DFT results

Crystal; Space group; Theory; Remark; Mixing energy relative to Zr4Ta2C5 and Zr4Ta2Si5 in the C2/m structure [meV per atom]
Zr4Ta2Si3C2; C2; AM05; doubtful: it includes the strain energy of another functional's geometry; 197.3